Task: estimate the one-shot HSE06 on r2SCAN+rVV10 orbitals and geometries result for an unsupported (101) nanosheet comprising 8 cationic layers of orthorhombic Pca21-HfO2 (polarization along c, 1 OH⁻ adsorbed on the positive surface and 1 H⁺ on the negative surface per 36 Å² cell) (remark: not checked against measurements; sensitive to the arrangement of H).
Answer: change in ionisation energy from the bare film (from the bulk band edge, mean of both faces) -0.51 eV

Q: What does r2SCAN meta-GGA give for a Zn atom (bonded to 4 O; 3.34 Å from the defect) at an O vacancy holding one H (charge +1; as H on metal; the missing O was bonded to 3 In and 1 Zn; nearest metals Zn at 1.8 Å, In at 2.2 Å, In at 2.3 Å, In at 2.5 Å and Zn at 3.0 Å) in a-InGaZnO4 (remark: such values missed their lab check; a learned potential made the glass)?
A: The quadrupole coupling C_Q of ⁶⁷Zn is -13.5 MHz and the field-gradient asymmetry η is 0.37.

Task: estimate the RPBE//r2SCAN+rVV10 result for the etch step (*O)3Si(OH) + HF(g) → (*O)2SiF(OH) + *OH (HF breaking the Si-O back bond, with a neighbouring group of the surface as the proton's relay) on α-cristobalite SiO2(101) with 4.9 single Si-OH groups per nm² (A = 1.63 nm² per surface cell) (remark: not checked against measurements).
Answer: adsorption energy before reaction (negative if bound) -0.40 eV, reaction energy (from the separated reactants to the product) 0.56 eV and reaction energy (from the separated reactants to the product, at the best site found) -0.09 eV

Task: estimate the G₀W₀@r2SCAN + r2SCAN relaxation energies result for N_i in ZrHfO4 (Cmmm, #65) (remark: a lower state may be missing; the host's gap may be too narrow; not converged with the cell's size; not checked against measurements).
Answer: transition level above valence band (+3/+2) 1.33 eV

Q: What does r2SCAN+rVV10 give for an inhibitor layer of 2,2,6,6-tetramethyl-3,5-heptanedione (enol) (bound by Hthd + OH* → C11H19O2* + H2O) on a-Al2O3 with a surface OH coverage of 7.2 per nm² (slab cell with a surface area of 1.11 nm²) (remark: this method missed its lab check on layers' densities and losses; one patch of a glass that a learned potential made; the slab has a lower form)?
A: The reaction energy per added molecule (from 0 to 0.9 per nm²) is -0.89 eV, the reaction energy per added molecule (from 0.9 to 1.8 per nm²) is -0.83 eV and the reaction energy per added molecule (from 1.8 to 2.7 per nm²) is 3.29 eV.

Task: estimate the r2SCAN+rVV10 result for the etch step *Zr + *OH + HBr(g) → *Zr-Br + H2O(g) (HBr turning OH into H2O; once the site has reacted with 1 HBr) on bare m-ZrO2(-111) surface (A = 1.33 nm² per surface cell).
Answer: Bader charge of the reacting O atom at the transition state -1.26 e, Bader charge of the reacting Br atom at the transition state -0.26 e and Bader charge of the reacting H atom at the transition state 0.26 e

Q: What does rev-vdW-DF2//r2SCAN+rVV10 give for the etch step H2O2(g) → H2O (near the surface, with no covalent bond to it) + O (on its neighbour Si), with the surface's Si-Si parted (the first reaction of H2O2 near the C-Si dimer bond of (*Si)2(*SiH)CH; C in place of the reacting Si atom) on Si(100)-(2×1) passivated with one H per dimer atom (two per dimer) (A = 1.18 nm² per surface cell) (remark: r2SCAN+rVV10 missed its lab check on barriers; another bond may react more easily)?
A: The activation barrier (from the adsorbed state) is 0.42 eV, the transition-state energy (relative to the separated reactants) is 0.07 eV, the reverse barrier is 2.24 eV and the overall barrier (largest rise from any state to a later one) is 0.42 eV.

Task: estimate the HSE06 ΔSCF result for an O atom (bonded to 2 Si at 1.62 Å with an angle of 135°; 2.0 Å from the defect's centre; 3.0 Å into the amorphous SiO2 from the interface) at a Si dangling bond (backed by three O) with added F (charge 0; 3.9 Å into the amorphous SiO2 from the interface) in a stack of SiO2/Si(001) (model 3) (remark: atoms' shifts narrowly missed their lab check; one small model of the interface).
Answer: core-level O 1s binding-energy shift (relative to the mean line inside the amorphous SiO2 without the defect) 0.08 eV

Task: estimate the PBEsol on r2SCAN geometries result for Ni on Cu's site in CuAl2 (I4/mcm) (remark: not checked against measurements).
Answer: solution energy (against bulk Ni and bulk Cu) -0.91 eV

Task: estimate the optB88-vdW//r2SCAN+rVV10 result for the reaction Mo(PhEt)2 → Mo(PhEt)* + PhEt* (Mo(PhEt)2 = bis(ethylbenzene)molybdenum) at a full inhibitor layer of 3-hexyne (bound by hexyne → C6H9* + ½ H2; 3.3 per nm²) on bare Mo(110) surface (slab cell with a surface area of 1.54 nm²) (remark: not checked against measurements; a structure isn't fully relaxed; a surface atom is drawn up, over an unknown barrier; from a constrained structure, not a true saddle; its electronic state is in doubt; the inhibitors move aside, over an unknown barrier).
Answer: transition-state energy (relative to the separated reactants) 7.84 eV and shift of the transition-state energy by the inhibitor (inhibited less uninhibited surface, each at its best site) 10.77 eV

Task: estimate the harmonic transition-state theory on r2SCAN+rVV10//rev-vdW-DF2 result for the reaction Ru(cymene)(chd)* → Ru(chd)* + cymene* on Ru(0001) precovered with 10.1 H per nm² (1.59 nm² cell, chd: 1,3-cyclohexadiene, cymene: p-cymene) (remark: the same calculation in rev-vdW-DF2 missed its lab check on clean surfaces' barriers; the search may have missed a lower arrangement of the layer; the path may rise further; only an estimate, as no saddle converged; may be too fast, as any rise to the separated fragments isn't counted).
Answer: log10 of the forward rate constant in s⁻¹ (200 °C) 2.9, log10 of the forward rate constant in s⁻¹ (300 °C) 4.7 and log10 of the forward rate constant in s⁻¹ (400 °C) 5.9

Task: estimate the r2SCAN+rVV10 result for the reaction H* + H* → H2(g) (recombinative desorption) at an atom of a step's edge and a top atom bonded to it (Si-H and C-H) on H-saturated 4H-SiC(000-1) with single-bilayer steps (lateral cell area of 2.62 nm²) (remark: this method missed its lab check on barriers).
Answer: activation barrier 3.41 eV and reverse barrier (from the adsorbed products) 0.55 eV